Within r2SCAN, a Ga atom (bonded to 4 O; 3.73 Å from the defect) at an O vacancy holding one H (charge -1; as H on metal; the missing O was bonded to 2 In, 1 Ga and 1 Zn; nearest metals Ga at 1.7 Å, Zn at 2.6 Å, In at 2.6 Å, In at 3.0 Å and Zn at 3.4 Å) in amorphous InGaZnO4 of low density (4.75 g/cm³) (remark: such values missed their lab check; a learned potential made the glass; it may ionize in a larger cell; metals trap two of the electrons, and in HSE06 such forms are almost never as stable as charge +1; includes a lasting rearrangement of the glass) is found to have a ⁷¹Ga NMR quadrupolar coupling parameter C_Q of -25.4 MHz and an EFG asymmetry parameter η of 0.74. One triplet O2 molecule in regular-density glassy SiO2 (structure created by bond switching) (guest stationary in the most stable position of one cell, its centre 3.07 Å from the nearest atom of the empty glass, nearest guest–host pair O–O at 2.97 Å) was studied in r2SCAN+rVV10 (remark: the glass is a bond-switching model; the search can miss sites where the gas takes an electron or reacts), where its highest harmonic frequency of the guest (host atoms fixed) equals 1630 1/cm, its ω_harm of the guest (2nd highest mode, fixed host) equals 110 1/cm, its guest harm. vib. freq. (3rd highest, glass fixed) equals 90 1/cm, its 4th highest harmonic frequency of the guest (host atoms fixed) equals 70 1/cm, its 5th highest harmonic frequency of the guest (host atoms fixed) equals 60 1/cm and its 6th highest harmonic frequency of the guest (host atoms fixed) equals 40 1/cm.